Computed values

Within hybrid DFT (HSE06), interstitial H near the SiO2/Si0.75Ge0.25(001) interface, with Si0.75Ge0.25 strained to match Si (d = 2.0 Å from interface 2 into a-SiO2, bonding: 1 O (q = +1), 1 H (q = -1)) (remark: one site in one model; a metastable level; the defect moves or rebonds away from this site; its depth differs with its charge; this method missed its lab check) is found to have a 0/-1 trap level above the Si0.75Ge0.25 valence band edge of 0.59 eV, an E_c − E(0/-1), Si0.75Ge0.25 of 0.32 eV, an E_t − E_v (0/-1), a-SiO2 of 4.86 eV and a trap level (0/-1) below E_C of a-SiO2 of 2.61 eV.